Calculated properties

Task: estimate the r2SCAN with HSE06 band edges result for fluorine incorporated on the tellurium sublattice (FTe) in monoclinic YCuTeS in No. 14 (in the growth environment that most promotes this defect).
Answer: formation energy with Fermi level in mid gap 2.31 eV

Task: estimate the HSE06 result for the silver-silicon pair (AgZn–SiZn) in wurtzite zinc(II) oxide.
Answer: binding energy (positive if they attract) (Fermi level at the valence band's top) 0.12 eV, binding energy (positive if they attract) (Fermi level at mid-gap) 1.15 eV, binding energy (positive if they attract) (Fermi level at the conduction band's bottom) 1.15 eV and binding energy (positive if they attract) (between neutral defects) 2.55 eV

Q: What does r2SCAN give for a (10-1)-oriented surface of monoclinic Zr4Co2In5 in No. 10 (In-terminated, with In beneath)?
A: The outer atoms move out from slab middle (In) is -0.04 Å.

Task: estimate the HSE06 result for a (101)-oriented surface of monoclinic CuMg2V2O8 in No. 14 (terminated by O (out of CuO2), with MgO, a half layer of O, V, O, CuO (out of CuO2), O, V, MgO and 2 O beneath, from the bulk band edges).
Answer: ionization energy 9.04 eV

Q: What does r2SCAN+rVV10 give for a (001)-oriented surface of monoclinic Ba2VS4 in No. 11 (Ba-terminated, with S beneath)?
A: The tensile surface stress averaged over directions is 0.6 N/m.

Q: What does r2SCAN with HSE06 band edges give for Ta2O5 in Cm?
A: The p type limit above valence band is 1.86 eV and the n type limit below conduction band is 1.38 eV.

Q: What does HSE06 give for a (0001)-oriented surface of trigonal Bi4GeTe7 in No. 164 (Te-terminated, with Bi, Te and Ge beneath, from the bulk band edges)?
A: The electron affinity is 4.23 eV.

Q: What does r2SCAN give for the (010) surface of Ho3GaS6 in Cmc21 (ending in 2 S over S)?
A: The surface energy is 0.96 J/m2.

Task: estimate the r2SCAN with HSE06 band edges result for fluorine incorporated on the oxygen sublattice (FO) in quartz-type aluminium arsenate (Wyckoff position 6c at (0.11, 0.7, 0.28)).
Answer: zero phonon line (hole capture at charge 0) 3.44 eV, relaxation energy (hole capture at charge 0) 2.15 eV, mean phonon energy (hole capture at charge 0) 47 meV, lower bound on the Huang Rhys factor (hole capture at charge 0) 45.6, classical barrier to nonradiative capture (hole capture at charge 0) 0.19 eV and emission peak if radiative (hole capture at charge 0) 1.29 eV

Q: What does r2SCAN+rVV10 give for a (010)-oriented surface of orthorhombic NdTe3 (neodymium tritelluride) in No. 63 (terminated by 2 Te, with Nd beneath)?
A: The work function is 5.08 eV.

Task: estimate the r2SCAN with HSE06 band edges result for erbium incorporated on the scandium sublattice (ErSc) in monoclinic Sc2S3 (scandium sesquisulfide) in No. 12 (2d site at (0, 0.5, 0.5), at the chemical potential limit giving the lowest defect formation energy).
Answer: formation energy with Fermi level in mid gap 0.03 eV

Q: What does r2SCAN give for a (310)-oriented surface of monoclinic Sc3MgIn2 in No. 12 (Sc3MgIn2-terminated, with Sc3MgIn2 beneath)?
A: The work function is 3.85 eV.

Q: What does HSE06 give for Be on Ga's site next to S on As's site in zinc-blende GaAs in F-43m?
A: The net spin moment (charge 0) is 0 μB.

Q: What does r2SCAN+rVV10 with HSE06 band edges give for nitrogen incorporated on the sulfur sublattice (NS) in orthorhombic ZrS3 (zirconium trisulfide) in No. 63 (at (x, y, z) = (0.2, 0.91, 0.25), Wyckoff 8g)?
A: The unpaired electrons (charge +1) is 0.00, the unpaired electrons (charge 0) is 1 and the unpaired electrons (charge -1) is 0.00.

Task: estimate the r2SCAN+rVV10 result for a (0001)-oriented surface of rhombohedral Bi3Te4 in No. 166 (Te-terminated, with Bi beneath).
Answer: surface energy 0.17 J/m2

Q: What does r2SCAN give for a (120)-oriented surface of wurtzstannite copper cadmium germanium sulfide (Ge-terminated, with CuS beneath, from the bulk band edges)?
A: The ionization energy is 5.21 eV.